Q: What does DFT (r2SCAN) give for BaPtHg in #129?
A: The net moment is 0.0 μB per atom.

Q: What does our DFT code (PBEsol) give for Si: the Si(001) surface with 1 B, 1 P and 1 H added, and 1 Si removed, structure 7e01d6?
A: The energy from the start is -0.23 eV.

Q: What does hybrid DFT (HSE06) give for LiMoO₃Cl in #11?
A: The calculated least direct gap is 3.09 eV.

Q: What does HSE06 defect energies in mass action give for WSe₂ with Nb impurities at 10^20.65 cm⁻³, grown at 1100 °C under conditions corresponding to 0.6 on a scale from anion-poor (0) to anion-rich (1) (remark: in holes, at the solubility limit)?
A: The log10 of the doping limit per cm³ is 21.03.

Task: estimate the DFT (r2SCAN) result for BaTh₃Cu₂Ge₄ in #166.
Answer: energy of formation -0.7 eV per atom

Task: estimate the VASP (PBEsol with hybrid band edges) result for GaSb–GaAs alloy (10% GaAs) doped with Zn to 10^18.85 cm⁻³, grown at 400 °C, anion share 0.7 and a hydrogen partial pressure of 10^−1 bar, with a post-growth anneal at 400 °C.
Answer: log10 of the holes per cm³ 18.85, acceptor level 0.0118 eV, log10 of the compensating charge per cm³ 12.92 and supersaturation -0.377 eV

Task: estimate the DFT (r2SCAN) result for Ni4Sb in I4/m.
Answer: net moment 0.0 μB per atom

Q: What does RPBE give for the (010) face of BaAc₂Pd₂Pt in #63?
A: The adsorption energy of O by RPBE is -0.66 eV.